Computed values

r2SCAN+rVV10 with HSE06 band edges run on P-3m1 Ge2As2Te5(0001) on P43212 Y2Ge2O7(100) finished: barrier height for holes going from Ge₂As₂Te₅ to Y₂Ge₂O₇ = 4.33 eV, barrier height for electrons going from Y₂Ge₂O₇ to Ge₂As₂Te₅ = -1.04 eV